Simulation summary

| formula | system | functional | remark | result |
|---|---|---|---|---|
| theta-Al2O3 | gallium–magnesium complex (Ga_Al–Mg_Al), charge +1, spin 1, on the Al site with 4 O at a mean 1.77 Å and the Al site with 6 O at a mean 1.93 Å, about C1 symmetry, nucleus: O with 2 Al at 1.83 to 1.97 Å and 1 Mg at 2.10 Å, 3.18 Å from the atom with the most spin | hybrid DFT (HSE06) | - | atomic p spin population ρp (PAW sphere) 0.646 electrons |
| elementary step IrCl(CO)3* → IrCl(CO)2* + CO* over Ir(111) in the presence of 3.9 preadsorbed C2H5 species per nm² | lateral cell area: 1.03 nm² | harmonic transition-state theory on r²SCAN+rVV10//rev-vdW-DF2 | the same calculation in rev-vdW-DF2 missed its lab check on clean surfaces' barriers; the layer rearranges into a higher form than its reference, and a lower one may exist; an adsorbed state may be short-lived; it may split as it lands; may be too fast, as any rise to the separated fragments isn't counted | 200 °C forward rate constant, log10(k/s⁻¹) 10.0; 300 °C forward rate constant, log10(k/s⁻¹) 10.4; 400 °C forward rate constant, log10(k/s⁻¹) 10.7 |